r2SCAN with HSE06's shift predicts that amorphous (Ta2O5)0.281(ZrO2)0.438(Y2O3)0.156(Sc2O3)0.125 (remark: a learned potential made the glass) has a calculated Tauc band gap of 4.99 eV and a n(633 nm) of 2.114.

r2SCAN with HSE06's shift gives amorphous Hf0.77Si0.23O1.854N0.098 (remark: a learned potential made the glass) a calculated Tauc band gap of 4.79 eV and a n(633 nm) of 1.986.

r2SCAN with HSE06's shift predicts that amorphous Si72Sr28 oxide (remark: a learned potential made the glass) has a calculated Tauc band gap of 6.28 eV and a n(633 nm) of 1.556.

r2SCAN with HSE06's shift predicts that amorphous Ge35As17Te48 (at.%) (remark: a learned potential made the glass; this method failed a lab check: Tauc gap, between like materials) has a calculated Tauc band gap of 0.527 eV.